Computed values

[r2SCAN+rVV10 with HSE06 band edges] I4/m CsAgO(110) on I-42d AgAlTe2(101): valence offset (film less substrate) = -1.95 eV, conduction offset (film less substrate) = -1.18 eV
[r2SCAN+rVV10 with HSE06 band edges] hexagonal InGaO3(0001)/cubic lithium oxide (111) interface: valence offset (film less substrate) = -2.98 eV, conduction offset (film less substrate) = -6.35 eV
[r2SCAN+rVV10 with HSE06 band edges] orthorhombic neodymium gallate (001)/orthorhombic BaB2Se6(001) interface (remark: 4f levels left out): valence offset (film less substrate) = -1.94 eV, conduction offset (film less substrate) = 1.14 eV
[r2SCAN+rVV10 with HSE06 band edges] cubic gadolinium titanate (100)/cubic strontium oxide (100) interface (remark: 4f levels left out): valence offset (film less substrate) = -0.68 eV, conduction offset (film less substrate) = -0.96 eV
[r2SCAN+rVV10 with HSE06 band edges] tetragonal Ba2ZrO4(001)/cubic zinc chromite (100) interface: valence offset (film less substrate) = 0.53 eV, conduction offset (film less substrate) = 0.89 eV
[r2SCAN+rVV10 with HSE06 band edges] cubic K3OI(100)/monoclinic lanthanum disilicate (011) interface: valence offset (film less substrate) = 1.84 eV, conduction offset (film less substrate) = -2.75 eV
[r2SCAN+rVV10 with HSE06 band edges] Pnma BaCu2S2(100) on I-42d MgGeP2(110): valence offset (film less substrate) = 0.41 eV, conduction offset (film less substrate) = 0.36 eV
[r2SCAN+rVV10 with HSE06 band edges] tetragonal gadolinium vanadate (110)/hexagonal gallium nitride (10-10) interface (remark: 4f levels left out): valence offset (film less substrate) = -2.62 eV, conduction offset (film less substrate) = -1.36 eV
[r2SCAN+rVV10 with HSE06 band edges] tetragonal copper indium telluride (103)/hexagonal tungsten disulfide (0001) interface: valence offset (film less substrate) = 0.60 eV, conduction offset (film less substrate) = -0.07 eV
[r2SCAN+rVV10] tetragonal silver aluminum telluride (110)/cubic indium arsenide (110) interface, fit 2 (remark: this method missed its lab check): valence offset (film less substrate) = -0.05 eV, conduction offset (film less substrate) = 1.50 eV
[r2SCAN+rVV10 with HSE06 band edges] cubic aluminum antimonide (110)/tetragonal hafnium oxide (100) interface: valence offset (film less substrate) = 4.56 eV, conduction offset (film less substrate) = -0.19 eV
[r2SCAN+rVV10] tetragonal Ga2AsP(100) [zincblende (110)]/tetragonal copper aluminum diselenide (110) interface (remark: not checked against measurements): valence offset (film less substrate) = 0.01 eV, conduction offset (film less substrate) = -0.12 eV
[r2SCAN+rVV10 with HSE06 band edges] orthorhombic Sr3P4(110)/cubic chromium nitride (100) interface: valence offset (film less substrate) = 0.17 eV, conduction offset (film less substrate) = 0.05 eV
[r2SCAN+rVV10 with HSE06 band edges] cubic ruthenium monosilicide (100)/trigonal lanthanum oxide (0001) interface: valence offset (film less substrate) = 2.78 eV, conduction offset (film less substrate) = -1.79 eV
[r2SCAN+rVV10 with HSE06 band edges] orthorhombic strontium zinc oxide (001)/monoclinic SrBiO3(011) interface: valence offset (film less substrate) = -1.43 eV, conduction offset (film less substrate) = 1.34 eV
[r2SCAN+rVV10 with HSE06 band edges] cubic magnesium silicide (110)/cubic aluminum antimonide (110) interface: valence offset (film less substrate) = 0.29 eV, conduction offset (film less substrate) = -0.73 eV